First-principles data

HSE06 run on Ga2Y3Zn (P4/mmm), (110) surface, film 7.4 angstroms in thickness (remark: doubtful: the cell's symmetry or starting geometry may have kept it from a lower structure) finished: E_vac − EF = 3.65 eV
HISS+SOC run on C2GaTa4Zn (P-6m2), (11-20) surface, film 7.7 angstroms in thickness finished: E_vac − EF = 3.82 eV
r²SCAN run on AgAuPdSn (P3m1), (11-20) surface, film 4.6 angstroms in thickness finished: E_vac − EF = 4.65 eV
optB88-vdW run on Ag3In (I4/mmm), (100) surface, film 6.2 angstroms in thickness finished: E_vac − EF = 4.24 eV
rev-vdW-DF2 run on TiPd2Sn (I4/mmm), (100) surface, 4.3 Å film finished: E_vac − EF = 4.39 eV
r²SCAN run on Au3BaGe (I4mm), (100) surface, film 11.9 angstroms in thickness finished: E_vac − EF = 3.75 eV
HSEsol run on FeIrCo4 (Pmmm), (110) surface, 4.1 Å film (remark: not the ground state; doubtful) finished: E_vac − EF = 4.93 eV
HSE06 run on Mo2AsS2 (P21/m), (010) surface, 9.5 Å film finished: E_vac − EF = 4.46 eV
r²SCAN run on In2ScZn (Cmcm), (001) surface, film 5.0 angstroms in thickness finished: E_vac − EF = 3.87 eV
vdW-DF2 run on Ag8MgSn2 (C2/m), (110) surface, film 3.9 angstroms in thickness finished: E_vac − EF = 4.38 eV
HSEsol run on Au5Ni (C2/m), (100) surface, film 17.5 angstroms in thickness finished: E_vac − EF = 5.14 eV
r²SCAN+SOC run on AgInTiZn (P4mm), (110) surface, film 6.3 angstroms in thickness finished: E_vac − EF = 4.21 eV
GGA-PBEsol run on As2CaPd (Cmcm), (001) surface, film 4.6 angstroms in thickness finished: E_vac − EF = 4.29 eV
r²SCAN run on AlRu2W (Fm-3m), (110) surface, film 10.7 angstroms in thickness finished: E_vac − EF = 4.83 eV
GGA-PBEsol run on Ta2RuCoSi2 (R-3m), (11-20) surface, 3.9 Å film finished: E_vac − EF = 4.11 eV
GGA-PBEsol run on Sn3Y5 (I4/mcm), (101) surface, film 13.5 angstroms in thickness finished: E_vac − EF = 3.37 eV